When inverse perovskite InNTi₃ is calculated with r²SCAN, the bulk modulus is 154 GPa.

We ran r²SCAN on triclinic CaGd₄O₇ (space group P1̄) and found that its bulk modulus is 132 GPa.

We ran r²SCAN on Ba3As2O6 (space group P-1) and found that its bulk modulus is 52 GPa.

We ran r²SCAN on monoclinic In₃La₃Ni₂ (space group C2/m) and found that its bulk modulus is 60 GPa.

When orthorhombic Ag₂S₂SnTe (space group Cmc2₁) is calculated with r²SCAN+rVV10, the bulk modulus is 51 GPa.

When orthorhombic MgO₇V₃ (space group Pnma) is calculated with r²SCAN+U, the bulk modulus is 80 GPa.

When rhombohedral F₆NiV (space group R3̄) is calculated with r²SCAN+U, the bulk modulus is 31 GPa.

We ran r²SCAN on elpasolite Cl₆Cs₂KSc and found that its bulk modulus is 20 GPa.